Computed values

PBEsol on HSE06 geometries run on As-terminated In0.5Ga0.5As(001)/Al2O3 heterostructure, model's 6 O atoms bonded to two Al in the amorphous Al2O3 in a stack (remark: atoms' shifts narrowly missed their lab check; one small model of the interface; the alloy is an ordered stand-in) finished: average initial-state O 1s core-level shift relative to the mean binding energy inside the amorphous Al2O3 = -1.07 eV, lowest initial-state shift ΔEB of the O 1s level relative to its mean in the interior of the amorphous Al2O3 = -1.22 eV, maximum initial-state O 1s core-level shift relative to the mean line inside the amorphous Al2O3 = -0.88 eV
RPBE ΔSCF on r2SCAN+rVV10 geometries run on pristine RuAl(110), Cl atom (bonded to 2 Ru and Al of the surface) of reacted SiMe3Cl (split into C2H6Si (on Ru), CH3 (on Ru) and Cl (on Al and Ru)), areal coverage of 1.00 per square nanometer (remark: its lab check passed, but had no case like this; other products may be lower) finished: Cl 2p3/2 XPS peak position on a Fermi-referenced binding-energy scale calibrated with one measured line = 198.89 eV
r2SCAN ΔSCF on r2SCAN+rVV10 geometries run on pristine NiSi(010) in the Pnma setting with b as the smallest lattice parameter, surface Ni atom (bonded to 4 Si, and to O of the adsorbate; 0.1 Å above the adsorbate-free surface's top heavy atom) beside intact adsorbed HCOOH, areal coverage of 0.89 per square nanometer (remark: its lab check passed, but had no case like this; the thin slab distorts; the surface is metastable, as it has a lower form) finished: Ni 2p3/2 chemical shift referenced to the substrate's own Ni 2p3/2 line = -0.98 eV, initial-state contribution to the Ni 2p3/2 core-level shift relative to the substrate peak = -0.91 eV, final-state (screening) contribution to the Ni 2p3/2 binding energy shift from the substrate line = -0.07 eV
ωB97X-D3(BJ) run on reactant complex of the gas-phase reaction MoO2Br2 + SiH3NHSiH3 → MoO2(N(SiH3)2)Br + HBr, singlet; second reactant: a molecular model of an imide bridge; surface modeled: silicon nitride finished: entropy relative to the separated reactants at 298 K and 1 bar = -195.4 J/(mol K), total Hirshfeld charge of the reactant 1 fragment = -0.17 e
ωB97M-V//ωB97X-D3(BJ) run on gas-phase dissociative ionization e⁻ + W(vinyl)F5 → WF5⁺ + C2H3 + 2 e⁻ (remark: not checked against measurements) finished: thermochemical onset at 0 K = 11.47 eV
HSE06 ΔSCF on r2SCAN+rVV10 geometries run on clean Si(100)-p(2×2) with buckled dimers, C atom (bonded to 3 H and N; one of 4 alike) of intact adsorbed SiH2(NMe2)2, areal coverage of 0.85 per square nanometer (remark: its lab check passed, but had no case like this; partly dissociated, with a bond stretched by over 18%) finished: carbon 1s ionisation energy referred to the adsorbate-free surface's vacuum level after calibration against a single measured line = 291.13 eV
r2SCAN+rVV10 run on polar orthorhombic (Pca21) Hf0.5Zr0.5O2 with B on 12.5% of the cation sites and compensating vacancies on 3.12% of the O sites, zero pressure, one Hf14Zr14B4O62 SQS finished: unit-cell volume per cation site = 33.39 Å³, ⟨δ_polar⟩ of the anions from fluorite sites = 0.211 Å
rev-vdW-DF2 run on F atom adsorbed on the clean Pd(111) surface, surface concentration 0.95E14 cm-2 finished: d_min(F_ads-Pd_surf) = 2.25 Å
one-shot HSE06 on r2SCAN+rVV10 orbitals and geometries run on slab model of the monoclinic ZrO2 (001) surface (P21/c, free-standing, 3 cation layers), clean surface (remark: not checked against measurements; it may have no barrier to the lower form; only metastable; the k-mesh can miss a band edge) finished: ionization energy of the surface with the higher vacuum level = 8.07 eV, ionisation energy on the lower-vacuum-level side = 7.84 eV, electron affinity of the surface with the higher vacuum level = 2.95 eV, lower-vacuum-level-side electron affinity = 2.72 eV, theoretical Eg (counting any surface states) = 5.12 eV
ωB97M-V/SMD//B3LYP-D4 with no outer waters run on [Fe(C2H9N2)(OH)(H2O)4]3+ in water, octahedral, sextet, ligand bound by 1 amine N, protonated at amine N; ligand, in any protonation state: ethylenediamine finished: partial charge on Fe from IAO population analysis = 1.91 e, intrinsic atomic orbital charge on the ethylenediamine ligand = 1.11 e, average H2O ligand charge (IAO) = 0.12 e, q_IAO(OH ligand) = -0.52 e, IAO charge on the most positive H = 0.450 e, integrated spin density on Fe = 4.32
r2SCAN with semicore states run on amorphous phase of InGaZnO4 (270 K/ps quench), O atom (bonded to 1 In, 1 Ga and 1 Zn at 1.86 to 2.06 Å), quenched structure 7, no defects (remark: such values missed their lab check; a learned potential made the glass) finished: oxygen-17 quadrupolar coupling C_Q = 3.46 MHz
r2SCAN-D4//ωB97X-D3(BJ) run on MoO2 + S⁺ + 2e⁻ channel in the electron ionization of gas-phase MoO2S (remark: not checked against measurements) finished: thermochemical onset at 0 K = 14.76 eV